DFT results

amorphous In2O3 (a-In2O3), hydroxyl's O at an O vacancy holding two H (charge +2); LAK on r²SCAN geometries (remark: such values missed their lab check; a learned potential made the glass); size of the quadrupole coupling C_Q of ¹⁷O (mean over 4 sites): 5.88 MHz; size of the quadrupole coupling C_Q of ¹⁷O (lowest of 4 sites): 5.49 MHz; size of the quadrupole coupling C_Q of ¹⁷O (highest of 4 sites): 6.23 MHz; scatter (1σ) of the size of the quadrupole coupling C_Q of ¹⁷O (over 4 sites): 0.33 MHz
bare TiN(100) surface, F atom (in C4F5; bonded to C; one of 4 alike) of reacted hexafluorobutadiene (split into C4F5 (on Ti) and F (on Ti)), coverage = 0.86/nm2; RPBE ΔSCF on r²SCAN+rVV10 geometries (remark: not checked against measurements; other products may be lower; the hole is probably overscreened in this small cell; a charge-transfer final state, so the main line may lie higher); core-level F 1s binding-energy shift (relative to F bonded to C in gaseous C4F6, 1.31 Å from its heavy neighbour, after adding the adsorbate-free surface's work function): -3.42 eV
clean Mo(110) vs. a-Si3N4, σ(NH2) = 4.3 nm⁻², σ(NH) = 4.3 nm⁻², initial uptake of MoCl5 after the inhibitor benzotriazole (100 Pa; a layer with a one-molecule gap in each cell wherever it stays), at 10 Pa precursor; transition-state theory on r²SCAN+rVV10 (no better than guessing on published processes) (remark: this method missed its lab check on sticking probabilities; first steps on ideal surfaces, not a film's selectivity; one patch of a glass that a learned potential made; the slab has a lower form; this approach missed its lab check on selectivity; uptake on Mo(110) may be too high; uptake on Si3N4 is rough); log10 of the uptake rate on Mo(110) over that on Si3N4 (250 °C): 0.5; log10 of the uptake rate on Mo(110) over that on Si3N4 (400 °C): 1.1; log10 of the uptake rate on Mo(110) over that on Si3N4 (550 °C): 1.8
Mo(110) surface with a 1/2 ML (2×1) oxygen overlayer in threefold sites, O atom (in CO; bonded to C) of reacted tricarbonyl(2,3-dimethylbutadiene)ruthenium (split into C8H10O2Ru (on Mo and O) and CO (on Mo)), coverage = 0.89/nm2; r²SCAN on r²SCAN+rVV10 geometries (remark: other products may be lower); Bader charge of O (ground state): -1.14 e; Bader charge of O (with the core hole, counting its charge): -0.75 e; adsorbate's gain of Bader electrons with the core hole (which overstates the charge transfer): 0.98
AlH3(N(CH3)3) adsorbed on Al-terminated θ-CuAl2(001) precovered with 2.2 acac per nm², 1.83 nm² cell, acac: acetylacetonate; rev-vdW-DF2 (remark: this method missed its lab check on clean surfaces; the surface itself rearranges; the layer rearranges into a higher form than its reference, and a lower one may exist; the layer has a lower arrangement that the search missed); adsorption energy (negative if bound): -1.36 eV
the gas-phase dissociation SnMe(NH2)⁻ → SnMe⁻ + NH2; ωB97M-V//ωB97X-D3(BJ) (remark: not checked against measurements); dissociation energy at 0 K: 2.73 eV
silver, Ru–vacancy pair (V_Ag–Ru_Ag), most stable configuration on the diffusion path; RPBE (remark: a rival form or path lies close; the same calculation in PBEsol missed its lab check); relaxation volume: -9.5 Å³
GaN(10-10), with one F on each top Ga and one H on each top N; r²SCAN ΔSCF on r²SCAN+rVV10 geometries (remark: its lab check passed, but had no case like this; its calibration, in a metal, may not carry over); core-level Ga 2p3/2 binding energy (interior line, about 6 Å deep, from the vacuum level, calibrated to one measured line): 1123.67 eV
bond scission in MoO2Cl2* yielding MoOCl2* + O* on hexagonal MoSi2(10-11) terminated by Si atoms; rev-vdW-DF2 (remark: this method missed its lab check; the barrier may be too low, as DFT didn't follow the whole path); activation barrier from the adsorbed reactant: 1.09 eV; energy of the transition state relative to the gas-phase reactant: -2.22 eV
gaseous CH2(SiCl3)2, name: bis(trichlorosilyl)methane; r²SCAN-D4//ωB97X-D3(BJ) (remark: not checked against measurements); anion vertical detachment energy: 2.97 eV
amorphous In-Ga-O with In:Ga = 3:1, O atom (bonded to 4 In; 3.56 Å from the defect) at interstitial H (charge +1; as a hydroxyl; nearest metals In at 2.5 Å, In at 2.6 Å, In at 2.8 Å, In at 2.9 Å and In at 2.9 Å); HSE06 on r²SCAN geometries (remark: such values missed their lab check; a learned potential made the glass); quadrupole coupling C_Q of ¹⁷O: -2.88 MHz
H-covered Ge(110), reaction Ge2H6(g) + H* → GeH3* + GeH4(g) (exchange with a surface group; the molecule's Ge atom gives one of its own H atoms to the leaving group, and takes the surface's) at a surface Ge atom, 1.36 nm² cell; RPBE//r²SCAN+rVV10 (remark: not checked against measurements); adsorption energy before reaction (negative if bound): 0.17 eV; reaction energy (from the separated reactants to the separated products): 0.05 eV; reaction energy (from the separated reactants to the adsorbed products, before desorption): 0.15 eV; desorption energy of the gaseous product: -0.10 eV
polar orthorhombic (Pca21) HfO2 with Pb on 9.38% of the cation sites and compensating vacancies on 4.69% of the O sites, stress-free, one quasi-random Hf29Pb3O61 cell, uniform polarization reversal with the polar and spacer layers swapping roles; PBEsol (remark: not checked against measurements); switching barrier: 58.1 meV per formula unit; energy of the reversed state relative to the start, with the dopants left in place: 46.7 meV per formula unit; spontaneous polarization (half the charge switched along c): 42.7 μC/cm²
the intermediate in the aqueous cleavage of the Ge-Ge bond of Ge(GeH3)2(OH)-GeH3 (a cluster model of germanium) by F⁻, 3 further explicit waters, etchant at 1 mol/L, direct path with no adduct; at this point: with the bond broken and a new group on the center; B3LYP-D4/C-PCM; Ge-Ge distance (bond to the leaving group): 4.190 Å; Ge-F distance (new bond): 1.829 Å; angle between the new bond and the bond to the leaving group: 164 degrees
gaseous Mo(NtBu)2Cl2⁻, doublet, anion of: bis(tert-butylimido)dichloromolybdenum; ωB97X-D3(BJ); zero-point energy: 6.957 eV
AlMe3 adsorbed on hydroxylated wurtzite ZnO(0001), with 5.6 bridging OH per nm², intact molecule, surface coverage 0.92 nm^-2; ωB97M-V//r²SCAN+rVV10 (remark: not checked against measurements; partly dissociated, with a bond stretched by over 18%; the slab has an unscreened polarization field; counts from the monomer, though the vapour can be largely dimers; at best metastable, as a reacted form is lower in r2SCAN+rVV10; a bond of the surface opens); adsorption energy (negative if bound): -2.26 eV
vanadium aluminum carbide MAX phase (space group P63/mmc, no. 194); RPBE + Boltzmann transport (remark: the same calculation in r2SCAN missed its lab check); phonon-limited resistivity at 673 K (along a): 37.8 μΩ cm; phonon-limited resistivity at 673 K (along c): 136 μΩ cm; phonon-limited resistivity at 673 K (averaged over directions): 49.8 μΩ cm
polar orthorhombic (Pca21) Hf0.5Zr0.5O2 with Mg on 3.12% of the cation sites and compensating vacancies on 1.56% of the O sites, (001) film at -1% biaxial strain, one quasi-random Zr16Hf15MgO63 cell; PBEsol (remark: not checked against measurements); computed band gap (counting any defect levels): 3.7 eV
amorphous Si3N4 surface with 4.3 NH2 nm⁻² and 4.3 NH nm⁻², reaction C5H9O2* + H* → tBuCOOH at a full inhibitor layer of pivalic acid (bound by tBuCOOH + NH2* → C5H9O2* + NH3; 3.4 per nm²), 1.16 nm² surface unit cell; ωB97M-V//r²SCAN+rVV10 (remark: r2SCAN+rVV10 missed its lab check on layers' densities and losses; its edge-sharing tetrahedra may be unusually reactive; one patch of a glass that a learned potential made; the slab has a lower form); reaction energy (to the adsorbed products): 1.69 eV; reaction energy (to the separated products): 4.08 eV; desorption energy of the gaseous product: 2.39 eV
ring opening of adsorbed cyclo[C(C)CCHC(CC)CHCH] to CCHC(CC)CHCHCC* on Ru(0001); rev-vdW-DF2 (remark: this method missed its lab check); activation barrier from the adsorbed reactant: 1.07 eV
Cu2O(100) with 5.6 bridging OH per nm² (a model of copper's native oxide), MoCl5 adsorbed on a full inhibitor layer of acetic acid (bound by AcOH + OH* → C2H3O2* + H2O; 5.6 per nm²), less one molecule per cell,, 1.43 nm² cell; transition-state theory on rev-vdW-DF2//r²SCAN+rVV10 (remark: not checked against measurements; with estimated vibrations); Arrhenius activation energy of molecular desorption (400 °C): 0.74 eV; log10 of the rate constant of molecular desorption in s⁻¹ (250 °C): 10.6; log10 of the rate constant of molecular desorption in s⁻¹ (400 °C): 12.2; log10 of the rate constant of molecular desorption in s⁻¹ (550 °C): 13.1
amorphous Al2O3 with 7.2 OH per nm², intact adsorbed SiCl4, coverage 0.90 per nm²; r²SCAN on r²SCAN+rVV10 geometries (remark: one small patch, and a learned potential made the glass; the surface is metastable, as it has a lower form; a bond of the surface opens); shift of the vacuum level by the adsorbate (relative to the adsorbate-free surface): 0.93 eV
bare Si(100) in the p(2×2) buckled-dimer reconstruction, S atom (bonded to O and 2 Cl) of intact adsorbed SOCl2, coverage = 0.85/nm2; PBEsol ΔSCF on r²SCAN+rVV10 geometries (remark: its lab check passed, but had no case like this; at best metastable, as a reacted form is lower; a bond of the surface opens; less sure, as electrons probably drifted into a level that the hole pulls down); core-level S 2p3/2 binding energy (from the vacuum level of the adsorbate-free surface, calibrated to one measured line): 168.32 eV
gas-phase ion-pair formation e⁻ + SnH2(NHMe2) → SnH2⁻ + HNMe2⁺ + e⁻; CCSD(T)//ωB97X-D3(BJ) (remark: not checked against measurements); thermochemical threshold energy at 0 K: 8.20 eV